Within RPBE ΔSCF on r2SCAN+rVV10 geometries, a C atom (bonded to 2 H and 2 C; 3.0 Å above the adsorbate-free surface's top heavy atom) of intact adsorbed BuSH on adsorbate-free cubic-phase TaN(100) with structural distortion (θ = 0.65 nm⁻²) (remark: not checked against measurements; the thin slab distorts; the surface is metastable, as it has a lower form; the slab is probably too thin, so it may be 0.4 eV off; the hole is probably overscreened in this small cell) is found to have a core-level C 1s binding-energy shift (relative to C bonded to 2 H and 2 C in gaseous BuSH, 1.52 and 1.53 Å from its heavy neighbours, after adding the adsorbate-free surface's work function) of -1.38 eV.
Within HSE06 on r2SCAN geometries, As-core undissociated 60° dislocation with Mn on the Al site, in cubic AlAs (F-43m) (Burgers vector 1/2⟨110⟩, line along ⟨110⟩, glide plane (111), core structure: glide set, with a 5/7 ring and a single period, one defect per 16.1 Å of line) (remark: not checked against measurements) is found to have a ground-state charge of the core-segregated defect with EF at the middle of the band gap of 1 e, a lowest-formation-energy charge state in the bulk crystal, EF at midgap of -1 e, a charge transition level ε(+1/0) in the bulk, relative to the VBM of 0.03 eV and a charge transition level ε(0/-1) in the bulk, relative to the VBM of 0.34 eV.
An ordered monolayer of the phosphonic acid C11H26NO3P (R-PO(OH)2 → RPO3H* + ½ H2, R = 11-aminoundecyl) on clean Au(111) (packing density 4.58 molecules/nm², 1 per supercell) was studied in rev-vdW-DF2 (remark: not checked against measurements; without the herringbone reconstruction), where its monolayer formation energy per molecule from the uncoated substrate and the vapor (negative values favorable) equals -1.40 eV, its SAM formation energy per area vs the unfunctionalized surface and gas-phase precursor (favorable when negative) equals -6.4 eV/nm² and its bare-surface work function Φ0 equals 5.44 eV.
Within G0W0@ωB97X-D3(BJ)//ωB97X-D3(BJ), gaseous SiOCl(OH) (name: chloro(hydroxo)oxosilicon) (remark: not checked against measurements) is found to have an EB of occupied level 8 (numbered from the HOMO, degenerate levels grouped) of 20.2 eV, an EB of occupied level 9 (numbered from the HOMO, degenerate levels grouped) of 26.7 eV, an EB of occupied level 10 (numbered from the HOMO, degenerate levels grouped) of 28.9 eV and an EB of occupied level 11 (numbered from the HOMO, degenerate levels grouped) of 33.2 eV.
Within DFT-r2SCAN, a N substitutional on O adjacent to a La substitutional on Hf in ferroelectric orthorhombic HfO2 (charge +1, at a 3-fold site of O, C1 symmetry, local vibrational mode: the only one, mainly a stretch of O-N) (remark: its lab check passed, but had no case like this) is found to have a ν_harm of 1010 cm-1, a harmonic vibrational frequency with the defect's ¹⁴N replaced by ¹⁵N of 992 cm-1 and a harmonic wavenumber after ¹⁶O → ¹⁸O isotopic substitution of one oxygen atom 1.39 Å from the defect's nitrogen of 985 cm-1.
gaseous GeCl3(OiPr) (name: trichloro(isopropoxy)germane) was studied in binary-encounter-Bethe (BEB) theory on G0W0 levels//ωB97X-D3(BJ) (remark: not checked against measurements), where its electron energy at which the ionization cross section peaks equals 73 eV.
An ordered monolayer of the alcohol C10H5F17O (R-OH → RO* + H*, R = 1H,1H,2H,2H-perfluorodecyl, H* on a surface anion) on unfunctionalized MgO(100) (packing density 3.25 molecules/nm², 2 per supercell) was studied in BEEF-vdW on rev-vdW-DF2 geometries (remark: not checked against measurements; protons moved, so the layer isn't quite the equation's product), where its monolayer formation energy per molecule from the uncoated substrate and the vapor (negative values favorable) equals -1.48 eV.
Within r2SCAN+rVV10, the etch step CH3F(g) → CH3 (on 1 Mo) + F (on 1 Mo) (CH3F breaking its C-F bond) on β-Mo2N (001), clean surface (simulation cell with a 1.44 nm² cross-section parallel to the surface) (remark: not checked against measurements; r2SCAN+rVV10's magnetism here may be an artefact; the surface is metastable, as it has a lower form) is found to have a ΔE_rxn (separated reactants → product) of -2.51 eV.
Within G0W0@ωB97X-D3(BJ)//ωB97X-D3(BJ), gaseous Hf(NMe2)2(OH) (name: bis(dimethylamido)(hydroxo)hafnium) (remark: not checked against measurements) is found to have an EB of occupied level 19 (numbered from the HOMO, degenerate levels grouped) of 29.5 eV and an EB of occupied level 20 (numbered from the HOMO, degenerate levels grouped) of 39.2 eV.
Within ωB97M-V//ωB97X-D3(BJ), the gas-phase dissociative electron attachment e⁻ + YCl2(NiPr2) → YCl2⁻ + NiPr2 (remark: not checked against measurements) is found to have a minimum energy thermochemically required for the reaction at 0 K of 2.38 eV.
the gas-phase dissociation Hf(NMe2)3(OAc) → Hf(NMe2)2(OAc) + NMe2 was studied in PBE0-D3(BJ)//ωB97X-D3(BJ) (remark: not checked against measurements), where its energy required to break the bond at T = 0 K equals 4.02 eV.
Within harmonic transition-state theory on r2SCAN+rVV10//rev-vdW-DF2, Al(CH3CH(CH2)CH3)2 + RuF5 → Al(CH3CH(CH2)CH3)2F + RuF4 (all species adsorbed, RuAl(110), Al/Ru termination) (remark: the same calculation in rev-vdW-DF2 missed its lab check on barriers; the energy of spin polarization is rev-vdW-DF2's; the slab's lower magnetic state isn't used) is found to have a log10 of the reverse rate constant in s⁻¹ at 300 °C, per site at unit coverages of -3.4.